First-principles data

[r2SCAN] an As dangling bond (backed by one As, one Ga and one In) near the interface of Al2O3 on As-terminated In0.5Ga0.5As(001), 1.3 Å into the In0.5Ga0.5As from interface 1, the upper As-terminated (001) face of In0.5Ga0.5As against Al2O3, total charge -1, reaction: As-H → bare As + H in a nearby bond (remark: one path at one site in one model; the bonds that change differ from those named; an end point may not be fully relaxed; may include a change elsewhere in the stack; more than one step, with one saddle converged; the path dips below its end; not checked against measurements): reverse activation energy = 0.54 eV
[PBEsol] bare Ru(0001), band of the in-plane vibration of H bonded to three Ru (the 2nd highest in wavenumber of 3 such; one mode per cell) at the reacting site after the step SiH2Cl* → SiH2* + Cl* (earlier: SiH2Cl2 dissociates at its bond to Cl), 1.0 nm² cell (remark: such values missed their lab check in r2SCAN+rVV10; two H had left the Si atom beforehand, which the equation doesn't show; the product may have lower forms): vibrational frequency in the harmonic approximation = 878 1/cm
[HSE06 on r2SCAN geometries] SiO2 (silicon dioxide) (space group P41212), mode I cleavage on (001), α-cristobalite structure, cut between atomic planes 0.79 Å apart, with O outermost on both sides (remark: not checked against measurements; may depend on the slab's thickness; the slab may have begun to change phase, so it may depend on the thickness): ideal work of separation to form two surfaces relaxed with (1×1) periodicity = 4.37 J m⁻²
[r2SCAN] F_i in a-Ga-Zn-O (Ga:Zn = 2:1), -1 charge state, F as fluoride coordinated to Ga (1.89 Å) and Zn (2.16 Å) (remark: a learned potential made the glass): wavenumber of the highest harmonic normal mode of the defect in a frozen host = 432 1/cm, atoms-in-molecules (AIM) charge on that fluorine atom = -0.80 e
[optB88-vdW//rev-vdW-DF2] the reaction ScCp3* + H* → ScCp2* + CpH* on Sc/Si-terminated ScSi(010) (axes c < a < b) (remark: the same calculation in rev-vdW-DF2 missed its lab check; an adsorbate's ring lies on the surface, and has nearly left its metal; the barrier may be far too high, as the path may not begin at the reactant's lowest pose; only an estimate, as no saddle converged): energy barrier measured from the isolated adsorbed reactants = 0.95 eV
[r2SCAN] interstitially incorporated Co in amorphous MgSiO3, charge state +2, ground-state site in each structural model, averaged over models (remark: a learned potential made the glass): Q_B(Co) = 1.40 e, total magnetisation = 3 μB
[rev-vdW-DF2] reaction Hf(N(CH3)2)4(NH)* → Hf(N(CH3)2)3(NH)* + N(CH3)2* on Hf/N-terminated HfN(100) (remark: this method puts whole depositions too far uphill): ΔE of reaction with adsorbates at infinite separation = -0.26 eV
[LAK on r2SCAN geometries] a-In–Ga–Zn–O with cation ratio In:Ga:Zn = 1:1:2, O atom (bonded to 1 Ga and 2 Zn; 3.97 Å from the defect) at interstitial H (charge +1; as a hydroxyl; nearest metals Zn at 2.4 Å, Zn at 2.6 Å, Ga at 2.6 Å, In at 2.8 Å and Ga at 2.8 Å) (remark: such values missed their lab check; a learned potential made the glass): NQCC C_Q for ¹⁷O = 3.93 MHz
[HSE06] wurtzite aluminum nitride (space group P63mc), nitrogen vacancy adjacent to gallium substituting for aluminum, charge -2, spin 1/2, about Cs symmetry, nucleus: Al with 3 N at 1.99 to 2.01 Å, with the most spin (remark: the isotropic part lacks core polarization): ²⁷Al Fermi contact coupling A_iso = 68.0 MHz, axial part b of the aluminum-27 hyperfine interaction (A∥ = A_iso + 2b) = 12.6 MHz
[ωB97X-D3(BJ)] ligand-exchange pathway from SiH3Br + AlH3 to SiH4 + AlH2Br in the gas phase: length of the reacting Si–Br bond in the first reactant = 2.21 Å, Mayer bond order in reactant 1 of the Si–Br bond involved in the reaction = 1.13, Hirshfeld charge of Si in the first reactant = 0.31 e, reacting Al-H bond distance in reactant 2 = 1.59 Å, second-reactant Mayer bond order for the Al–H bond that undergoes reaction = 0.95, charge on the aluminum centre in the second reactant by Hirshfeld partitioning = 0.49 e
[TASK] single O vacancy near where Al2O3 meets the As-terminated (001) face of GaAs, in amorphous Al2O3, 2.5 Å from interface 1, where the upper (001) face of GaAs, terminated by As, meets Al2O3, with 3 bonds to Al (remark: one site in one model; shallow levels aren't counted): stable charge state across the GaAs band gap = 0.00 e
[r2SCAN with HSE06 band edges] cubic scandia (space group Ia-3), ruthenium substituting for scandium, at the 8a Wyckoff position with 6 O nearest neighbours, average distance 2.12 Å (remark: less sure for a partly filled d or f shell; the host's gap may be too narrow): (+1/+2) level relative to the valence band maximum = 1.96 eV, (+1/+2) level's depth below the conduction band minimum = 3.73 eV, (0/+1) level relative to the valence band maximum = 2.91 eV, donor ionization energy (0/+1) = 2.78 eV, acceptor ionization energy (-1/0) = 3.69 eV, (-1/0) level's depth below the conduction band minimum = 2.00 eV